Simulation summary

Crystal & Space group & Theory & Result \\
\hline
HgGaAlTe$_{2}$Se$_{2}$ & C2 & r²SCAN+rVV10 & Al quadrupolar coupling constant C$_{Q}$ (absolute value) 2.66 MHz; frequency of the uppermost Al NQR line 0.707 MHz; principal EFG component V$_{zz}$ at the Te site -25.0 ×10²¹ V/m²; EFG asymmetry parameter η at the Te site 0.49; principal EFG component V$_{zz}$ at the Se site -16.5 ×10²¹ V/m²; EFG asymmetry parameter η at the Se site 0.64 \\
YScMgRu & P4mm & r²SCAN & Ru quadrupolar coupling constant C$_{Q}$ (absolute value) 45.3 MHz; frequency of the uppermost Ru NQR line 13.6 MHz \\
ordered Sr$_{0.5}$Ca$_{0.5}$Pd & Amm2 & r²SCAN & Ca quadrupolar coupling constant C$_{Q}$ (absolute value) 1.10 MHz; frequency of the uppermost Ca NQR line 0.236 MHz \\
MoPd$_{4}$Cu & Pmmm & r²SCAN & Cu quadrupolar coupling constant C$_{Q}$ (absolute value) 5.00 MHz; frequency of the uppermost Cu NQR line 2.74 MHz \\
ZrTi$_{2}$W & P4/mmm & r²SCAN & Ti quadrupolar coupling constant C$_{Q}$ (absolute value) 10.3 MHz; frequency of the uppermost Ti NQR line 2.20 MHz; principal EFG component V$_{zz}$ at the W site 19.7 ×10²¹ V/m²; EFG asymmetry parameter η at the W site 0.00 \\
La$_{8}$CoNi$_{2}$Ru & P2/m & r²SCAN & Ni quadrupolar coupling constant C$_{Q}$ (absolute value) 30.8 MHz; frequency of the uppermost Ni NQR line 16.1 MHz; principal EFG component V$_{zz}$ at the Ru site 7.70 ×10²¹ V/m²; EFG asymmetry parameter η at the Ru site 0.70; Ru quadrupolar coupling constant C$_{Q}$ (absolute value) 85.6 MHz; frequency of the uppermost Ru NQR line 23.8 MHz \\
SrBiO$_{2}$Br & Cmcm & r²SCAN & Bi quadrupolar coupling constant C$_{Q}$ (absolute value) 379 MHz; frequency of the uppermost Bi NQR line 62.6 MHz; principal EFG component V$_{zz}$ at the O site 5.52 ×10²¹ V/m²; EFG asymmetry parameter η at the O site 0.82; O quadrupolar coupling constant C$_{Q}$ (absolute value) 3.42 MHz; frequency of the uppermost O NQR line 0.931 MHz \\
C$_{12}$H$_{12}$Cl$_{2}$N$_{2}$Pt & C2/c & r²SCAN+rVV10 & Cl quadrupolar coupling constant C$_{Q}$ (absolute value) 39.5 MHz; frequency of the uppermost Cl NQR line 19.8 MHz \\
La$_{2}$AuAl & P4/mmm & r²SCAN & Al quadrupolar coupling constant C$_{Q}$ (absolute value) 6.29 MHz; frequency of the uppermost Al NQR line 1.89 MHz \\
KPt4Ge4 & I422 & r²SCAN & Ge quadrupolar coupling constant C$_{Q}$ (absolute value) 28.7 MHz; frequency of the uppermost Ge NQR line 4.69 MHz \\
C$_{14}$H$_{8}$Mn$_{2}$N$_{2}$O$_{10}$ & P2$_{1}$/c & r²SCAN+rVV10 & Mn quadrupolar coupling constant C$_{Q}$ (absolute value) 21.1 MHz; frequency of the uppermost Mn NQR line 5.62 MHz \\
C$_{12}$H$_{20}$Cl$_{8}$N$_{2}$Ni$_{3}$O$_{2}$ & P$\bar{1}$ & r²SCAN+rVV10 & O quadrupolar coupling constant C$_{Q}$ (absolute value) 9.13 MHz; frequency of the uppermost O NQR line 2.54 MHz \\
MoCoAs & Pnma & r²SCAN & Co quadrupolar coupling constant C$_{Q}$ (absolute value) 5.24 MHz; frequency of the uppermost Co NQR line 1.09 MHz; principal EFG component V$_{zz}$ at the As site -2.77 ×10²¹ V/m²; EFG asymmetry parameter η at the As site 0.41; As quadrupolar coupling constant C$_{Q}$ (absolute value) 20.8 MHz; frequency of the uppermost As NQR line 10.7 MHz \\
ZrNi$_{2}$B$_{2}$ & I4/mmm & r²SCAN & Ni quadrupolar coupling constant C$_{Q}$ (absolute value) 0.789 MHz; frequency of the uppermost Ni NQR line 0.395 MHz; principal EFG component V$_{zz}$ at the B site -0.15 ×10²¹ V/m²; EFG asymmetry parameter η at the B site 0.00; B quadrupolar coupling constant C$_{Q}$ (absolute value) 0.150 MHz; frequency of the uppermost B NQR line 0.075 MHz \\
AgCoMnCl$_{6}$ & P$\bar{3}$1c & r²SCAN+U & Cl quadrupolar coupling constant C$_{Q}$ (absolute value) 25.4 MHz; frequency of the uppermost Cl NQR line 13.6 MHz \\
ordered Hf$_{1.5}$Zr$_{0.5}$Zn & P4/mmm & r²SCAN & Zn quadrupolar coupling constant C$_{Q}$ (absolute value) 2.83 MHz; frequency of the uppermost Zn NQR line 0.848 MHz \\